DFT results

crystal  symmetry  system  functional  remark  result
rhombohedral C5 N4  R3c, rhombohedral  -  r2SCAN+D3(BJ)  doubtful  electron effective mass m* 2.24 m_e
monoclinic ordered ZnS$_{0.5}$Se$_{0.25}$Te$_{0.25}$  Pm, monoclinic  -  HSE06  -  atomic volume 22.9 A^3/atom
trigonal ordered Zr$_{0.5}$Ti$_{0.5}$SeTe  P3m1, trigonal  under 3 GPa pressure  r2SCAN+rVV10  -  density of states N(E) averaged over approximately E$_{F}$ ± 0.2 eV 0.297 states/eV per atom
Mg4LaAl3  P4/mmm  -  HSE06  without LO-TO splitting  highest Γ-point phonon frequency 401 cm⁻¹
KBi2NbSe6  C2/m  -  HSE06  -  computed direct band gap 0.647 eV
Ta2Nb5  I4/mmm  +1% biaxial strain in the (001) plane  r2SCAN  -  atomic volume 18.2 A^3/atom
orthorhombic ordered ScNi$_{2}$Si$_{0.5}$Ge$_{0.5}$C  Amm2, orthorhombic  -  PBEsol  doubtful: the average over energy may be far from the value at the Fermi level itself, and can even change the other way  density of states N(E) averaged over approximately E$_{F}$ ± 0.2 eV 0.727 states/eV per atom
triclinic C$_{14}$H$_{14}$I$_{2}$N$_{2}$OZn  P$\bar{1}$, triclinic  -  GW (G₀W₀@PBEsol)  -  computed band-gap energy 3.87 eV
orthorhombic Mo4 Ni1 Pt2 Rh1  Amm2, orthorhombic  -  TPSS  -  density of states N(E) averaged over approximately E$_{F}$ ± 0.2 eV 1.014 states/eV per atom
tetragonal As1 Mn1 O1 Zn1  P4/nmm, tetragonal  udud magnetic order  SOGGA  -  net magnetization 0.00 Bohr magnetons per atom
monoclinic Ag2 Au6 Mn1  C2/m, monoclinic  under biaxial strain of -2.4% in the (100) plane  MGGAC  doubtful  spin polarisation near the Fermi level 2.15 %
monoclinic Cd3 Se2 Sn2 Te3  C2/m, monoclinic  in the Pb$_{3}$Sn$_{2}$Se$_{2}$Te$_{3}$ lattice  HSE06  doubtful  computed direct band gap 0.952 eV